Q: What does r²SCAN+rVV10 give for a gain peak (mostly the symmetric C-H stretch of CH3 bonded to N) in the infrared difference spectrum (after less before, reacting groups only, field normal to the surface, 20 cm-1 line width) of the step O-Hf(C5H5)(NMe2)2* → O-HfH(C5H5)(NMe2)* + MeN=CH2 (earlier: HfCp(NMe2)3 binds at O-H and loses NMe2 as HNMe2) on Q³ α-cristobalite SiO$_{2}$(101) surface (4.9 SiOH nm⁻²) (1.6 nm² cell) (remark: such values missed their lab check in r2SCAN+rVV10; the product may have lower forms)?
A: The harmonic wavenumber is 2964 cm-1.

Task: estimate the RPBE at r²SCAN's lattice result for a pair made of a Ti atom occupying a Hf lattice site and a N atom occupying an O lattice site (Ti$_{\mathrm{Hf}}$–N$_{\mathrm{O}}$) in baddeleyite-type hafnium dioxide (charge +3, at a 3-fold site of O, C1 symmetry, local vibrational mode: the only one) (remark: its lab check passed, but had no case like this; the structure may be metastable in r2SCAN).
Answer: harmonic wavenumber 900 cm-1

Task: estimate the rev-vdW-DF2 result for the band of the Si-H stretch of SiH bonded to three Si (2 modes per cell) at the reacting site before the step Si2H5* → SiH* + SiH4(g) (at two bonded surface atoms (Si-Si2H5 and Si-H)) on Si(110) covered with hydrogen except at the reacting site (1.3 nm² cell).
Answer: harmonic wavenumber (intensity-weighted mean) 2089 cm-1

Task: estimate the GGA-PBEsol result for the band of the antisymmetric Si-C stretch of CH3 bonded to Si (mixed with the rock of CH3 bonded to Si; 2 modes per cell) at the reacting site after the step O-H* + SiMe3(NMe2) → O-SiMe3* + HNMe2 on (0001)-oriented α-Al$_{2}$O$_{3}$ with a hydroxylated surface (15.3 bridging OH sites/nm²) (1.4 nm² cell) (remark: such values missed their lab check in r2SCAN+rVV10; the product may have lower forms).
Answer: harmonic wavenumber (intensity-weighted mean) 645 cm-1

Q: What does GGA-PBEsol give for the band of the twist of NH2 bonded to two Si (mixed with the Mo-N stretch of N bonded to Mo and Si; Si-N stretch of N bonded to Mo and Si; the lower in wavenumber of 2 such; one mode per cell) at the reacting site after the step N-MoF5* + N2H4 → N-MoF4(NHNH2)* + HF (earlier: MoF6 binds at N-H and loses F as HF; one surface proton had also moved) on β-phase Si$_{3}$N$_{4}$ (0001) surface with areal densities of 6.0 NH$_{2}$/nm² and 6.0 NH/nm² (1.5 nm² cell) (remark: such values missed their lab check in r2SCAN+rVV10; the product may have lower forms)?
A: The harmonic wavenumber is 1064 cm-1.